orthorhombic BiY3O7 in #63; SevenNet-0 (machine-learned potential) (remark: without LO-TO splitting); highest Γ-point phonon frequency: 672 cm⁻¹
MgHgCd2Te4 in R3m; MACE-MPA-0+D3(BJ) (machine-learned potential) (remark: without LO-TO splitting); highest Γ-point phonon frequency: 251 cm⁻¹
triclinic C4H5BrClN3 in #2; r²SCAN+D3(BJ) (remark: without LO-TO splitting); highest Γ-point phonon frequency: 3522 cm⁻¹
rhombohedral ZnNiCo2Lu4 in #166; SevenNet-l3i5 (machine-learned potential) (remark: without LO-TO splitting); highest Γ-point phonon frequency: 148 cm⁻¹
cubic AlZnCoRh in #216; GGA-PBEsol (remark: without LO-TO splitting); highest Γ-point phonon frequency: 322 cm⁻¹
orthorhombic PtSeO4 in #63; CHGNet 0.3.0 (machine-learned potential) (remark: without LO-TO splitting); highest Γ-point phonon frequency: 678 cm⁻¹
monoclinic W4TiNbCN5 in #6; MACE-MPA-0 (machine-learned potential) (remark: without LO-TO splitting); highest Γ-point phonon frequency: 513 cm⁻¹
tetragonal Zr2Al2TeSe in #99; GGA-PBEsol (remark: without LO-TO splitting); highest Γ-point phonon frequency: 334 cm⁻¹
tetragonal CHN, 2 GPa; rVV10 (remark: without LO-TO splitting); highest Γ-point phonon frequency: 3097 cm⁻¹
tetragonal CoMoSi in #129; PET-OMat-S (machine-learned potential) (remark: without LO-TO splitting); highest Γ-point phonon frequency: 422 cm⁻¹
orthorhombic Ba4SSe3 in #65; PET-OMAD-S (machine-learned potential) (remark: without LO-TO splitting); highest Γ-point phonon frequency: 168 cm⁻¹
rhombohedral Pt3Se2 in #155; rev-vdW-DF2 (remark: without LO-TO splitting); highest Γ-point phonon frequency: 205 cm⁻¹
monoclinic Al5NiWTi in #3; EAM (force field) (remark: doubtful: it relaxed to a cell whose proportions differ from the given one's by over 8%; without LO-TO splitting); highest Γ-point phonon frequency: 328 cm⁻¹
tetragonal Ti4N2O5 in #108, at the lattice parameters of Zr4N2O5; r²SCAN (remark: without LO-TO splitting); highest Γ-point phonon frequency: 757 cm⁻¹
monoclinic In4AuPd2 in #12; GGA-PBEsol (remark: without LO-TO splitting); highest Γ-point phonon frequency: 168 cm⁻¹
triclinic C22H8S6 in #2; r²SCAN+D3(BJ) (remark: without LO-TO splitting); highest Γ-point phonon frequency: 3205 cm⁻¹
tetragonal Co4Ag in #87; PET-OMat-S (machine-learned potential) (remark: without LO-TO splitting); highest Γ-point phonon frequency: 241 cm⁻¹
Hf4AuGeC2 in P-6m2; GGA-PBEsol (remark: without LO-TO splitting); highest Γ-point phonon frequency: 581 cm⁻¹
ScHfIn in P4/nmm; PET-MAD-S 1.6 (machine-learned potential) (remark: without LO-TO splitting); highest Γ-point phonon frequency: 181 cm⁻¹
monoclinic Ni2PtCo3 in #10; EAM (force field) (remark: without LO-TO splitting); highest Γ-point phonon frequency: 297 cm⁻¹
tetragonal IrFe4Ti5 in #123; GGA-PBEsol (remark: without LO-TO splitting); highest Γ-point phonon frequency: 370 cm⁻¹
GeSb4Se7 in P-3m1; rev-vdW-DF2 (remark: without LO-TO splitting); highest Γ-point phonon frequency: 203 cm⁻¹
tetragonal RbGeO in #139; MACE-MPA-0 (machine-learned potential) (remark: doubtful: it relaxed to a cell whose proportions differ from the given one's by over 8%; without LO-TO splitting); highest Γ-point phonon frequency: 686 cm⁻¹
half-Heusler MgCuSb in F-43m, +1.5% biaxial strain in the (001) plane; DFT-LDA (remark: without LO-TO splitting); highest Γ-point phonon frequency: 219 cm⁻¹
WPt6Ga in P4/mmm; PET-OMat-S (machine-learned potential) (remark: without LO-TO splitting); highest Γ-point phonon frequency: 175 cm⁻¹
hexagonal LaGe3 in #194; PET-OMat-S (machine-learned potential) (remark: without LO-TO splitting); highest Γ-point phonon frequency: 191 cm⁻¹
monoclinic C7H3F2Sb in #11; rVV10 (remark: without LO-TO splitting); highest Γ-point phonon frequency: 3170 cm⁻¹
tetragonal Ni3PdV2 in #123; GGA-PBEsol (remark: without LO-TO splitting); highest Γ-point phonon frequency: 297 cm⁻¹
Mg5AgIn in P4/mmm; GGA-PBEsol (remark: without LO-TO splitting); highest Γ-point phonon frequency: 261 cm⁻¹
orthorhombic PtCo5TaTi in #25; PET-OMat-S (machine-learned potential) (remark: without LO-TO splitting); highest Γ-point phonon frequency: 269 cm⁻¹
triclinic C22H18O2 in #2, 2 GPa; r²SCAN+D3(BJ) (remark: without LO-TO splitting); highest Γ-point phonon frequency: 3260 cm⁻¹
rhombohedral Sn2NiPd3Sb6 in #148; MACE-MPA-0 (machine-learned potential) (remark: without LO-TO splitting); highest Γ-point phonon frequency: 207 cm⁻¹